reaction Ni(iPr-dad)2(g) + 2 H2(g) → Ni(s) + 4 C2H4(g) + 4 HCN(g) + 4 CH4(g), iPr-dad: 1,4-diisopropyl-1,4-diazabutadiene | ωB97M(2) with measured sublimation enthalpies (remark: the same calculation in ωB97M-V missed its lab check) | Δ$_{r}$H(298 K) 4.73 eV
the reaction Rh(hfac)(CO)2(g) + NH3(g) → Rh(s) + 2 CF3CHO(g) + HCN(g) + 2 CO(g) + 1/2 H2(g), hfac: hexafluoroacetylacetonate | CCSD(T) with measured sublimation enthalpies | Δ$_{r}$H(298 K) 2.85 eV
the reaction 3 Al(CH3CH(CH2)CH3)3(g) + 1/2 [Cu(Me-amd)]2(g) → CuAl2(s) + Al(CH3CH(CH2)CH3)2(Me-amd)(g) + 7 CH3C(CH2)CH3(g) + 7/2 H2(g), Me-amd: N,N'-dimethylacetamidinate | ωB97M-V with measured sublimation enthalpies and rev-vdW-DF2's formation energy of the solid (remark: this method missed its lab check) | Δ$_{r}$H(298 K) 2.32 eV
the reaction ScCp2Cl(g) + 5/2 SiH3N(CH3)2(g) → ScSi(s) + 25/4 C2H4(g) + SiH3Cl(g) + 5/2 HCN(g) + 1/2 SiH4(g) | ωB97M-V with measured sublimation enthalpies and rev-vdW-DF2's formation energy of the solid (remark: this method missed its lab check) | Δ$_{r}$H(298 K) 7.46 eV
reaction MoH2Cp2(g) + 2 SiH4(g) → MoSi2(s) + CpH(g) + 3/2 C2H4(g) + C2H2(g) + 3 H2(g) | CCSD(T) with measured sublimation enthalpies and rev-vdW-DF2's formation energy of the solid | Δ$_{r}$H(298 K) -0.27 eV
reaction Ni(CH2CHCH2)Cp(g) + 5/2 SiH2Cl2(g) → NiSi2(s) + CpH(g) + 1/2 SiCl2(g) + 3/2 C2H2(g) + H2(g) + 4 HCl(g) | CCSD(T) with measured sublimation enthalpies and rev-vdW-DF2's formation energy of the solid | Δ$_{r}$H(298 K) 5.20 eV
reaction 2 NiCp2(g) + 3 Al(C2H5)3(g) → Ni2Al3(s) + 4 CpH(g) + 9 C2H4(g) + 5/2 H2(g) | CCSD(T) with measured sublimation enthalpies and rev-vdW-DF2's formation energy of the solid | Δ$_{r}$H(298 K) 3.47 eV
reaction MoO2I2(g) + 7/3 BH3(g) → Mo(s) + 1/3 BI3(g) + 2 BH2OH(g) + HI(g) | CCSD(T) with measured sublimation enthalpies | Δ$_{r}$H(298 K) -3.79 eV
the reaction 3 WOF4(g) + 3 CO(g) → W(s) + 2 WF6(g) + 3 CO2(g) | ωB97M-V with measured sublimation enthalpies (remark: this method missed its lab check) | Δ$_{r}$H(298 K) -1.17 eV
reaction 5 TiCpCl3(g) + 23 SiH4(g) → Ti5Si3(s) + 5 cyclo[CH(SiH3)CHCHCHCH](g) + 15 SiH3Cl(g) + 16 H2(g) | CCSD(T) with measured sublimation enthalpies and rev-vdW-DF2's formation energy of the solid | Δ$_{r}$H(298 K) 4.49 eV
reaction Pt(CH3)2(CO)2(g) → Pt(s) + 1/3 C2H2(g) + 2 CO(g) + 4/3 CH4(g) | CCSD(T) with measured sublimation enthalpies | Δ$_{r}$H(298 K) -0.12 eV
reaction Co(Me-amd)2(g) + 7/4 SiH(CH3)3(g) → Co(s) + 7/4 Si(CH3)3(N(C(CH3)(NCH3))(CH3))(g) + 1/4 N2(g) + CH4(g), Me-amd: N,N'-dimethylacetamidinate | ωB97M-V with measured sublimation enthalpies (remark: this method missed its lab check) | Δ$_{r}$H(298 K) -2.96 eV
reaction Ru(dmbd)(CO)3(g) + 12 H2O(g) → Ru(s) + 6 CO2(g) + 3 CO(g) + 17 H2(g), dmbd: 2,3-dimethylbutadiene | CCSD(T) with measured sublimation enthalpies | Δ$_{r}$H(298 K) 7.37 eV
reaction TiF$_{4}$(g) + 12 SiH$_{2}$I$_{2}$(g) → TiSi$_{2}$(s) + 6 SiI$_{4}$(g) + 4 SiH$_{3}$F(g) + 6 H$_{2}$(g), per TiF$_{4}$ consumed | ωB97M(2) with measured sublimation enthalpies and rev-vdW-DF2's formation energy of the solid (remark: the same calculation in ωB97M-V missed its lab check) | Δ$_{r}$H(298 K) -1.34 eV
reaction Ru(acac)3(g) + Al(CH3)3(g) → RuAl(s) + Hacac(g) + 2 CH3CCC(CH3)O(g) + 3/2 HCHO(g) + 3/2 CH4(g) + 1/2 H2O(g), Hacac: acetylacetone (enol), acac: acetylacetonate | ωB97M-V with measured sublimation enthalpies and rev-vdW-DF2's formation energy of the solid (remark: this method missed its lab check) | Δ$_{r}$H(298 K) 2.95 eV
reaction 1/2 [CoCl2]2(g) + 3 SiH3CH3(g) → CoSi2(s) + SiCl2(g) + 9/2 H2(g) + 3 CH3(g) | ωB97M(2) with measured sublimation enthalpies and rev-vdW-DF2's formation energy of the solid (remark: the same calculation in ωB97M-V missed its lab check) | Δ$_{r}$H(298 K) 4.47 eV